crystal	symmetry	case	theory	remark	result
polar orthorhombic HfO2	Pca21	La-F pair (La_Hf–F_O), charge +1, spin 1/2, on the O site with 3 Hf at a mean 2.10 Å, about C1 symmetry, nucleus: F with 2 Hf at 2.11 to 2.18 Å and 1 La at 2.46 Å, part of the defect, 3.41 Å from the atom with the most spin	r2SCAN on HSE06 geometries	a lower, rearranged state exists; the electron may be partly the host's own	spin density integrated over the atom's Voronoi cell 0.000 electrons
4H-SiC	-	O-Ti pair (O_i–Ti_Si), 4H polytype, charge +1, spin 1/2, on the quasi-cubic site of Si, about Cs symmetry, nucleus: Ti with 1 O at 1.93 Å and 5 C at 1.97 to 2.83 Å, part of the defect, 2.35 Å from the atom with the most spin	HSE06	-	spin density integrated over the atom's Voronoi cell 0.136 electrons; p-orbital spin population in the atom's PAW sphere 0.004 electrons; atomic d spin population ρd (PAW sphere) 0.123 electrons